Calculated properties

| Compound | Space group | Case | Functional | Remark | Result |
|---|---|---|---|---|---|
| Bi2BrClO2 | P4mm | 2D sheet, number of layers: 1 | r2SCAN+D3(BJ) | - | cleavage energy 0.36 J/m^2 |
| CuIr2Ni | Pmm2 | - | revTPSS | - | calculated band gap E_g 0.00 eV |
| MoSTe3Ti | P3m1 | Ta_Ti center, 1 of 4 replaced | DFT-HSE06 | doubtful | net magnetic moment of the simulation cell (spin only) 0.500 μ_B; highest spin magnetic moment among all atomic sites 0.108 μ_B |
| Al10Hg2NbTaTi2 | Pmm2 | near configuration | DFT-HSE06 | - | density of electronic states g(E) within roughly 0.4 eV on either side of the Fermi level 0.376 states/eV per atom |